Compound & Symmetry & Method & Enthalpy of formation [eV atom⁻¹] \\
\hline
trigonal NbSeCl & P-3m1 & vdW-DF-cx & -1.20 \\
monoclinic (NS2Cl4)2(SO4) & C2 & r²SCAN+D4 & -0.33 \\
triclinic LiH5TeO6 & P1 & r²SCAN+rVV10 & -1.24 \\
monoclinic Pd2IBrCl2 & Pc & r²SCAN+rVV10 & -0.50 \\
orthorhombic K2PtAs2 & Cmcm & optB86b-vdW & -0.37 \\
HT-Li3InBr6 & - & HSEsol & -1.38 \\
hexagonal SmPtSn & P-62m & DFT (PBE) & -1.06 \\
trigonal CaHfF6 & P-31c & DFT (r2SCAN) & -4.13 \\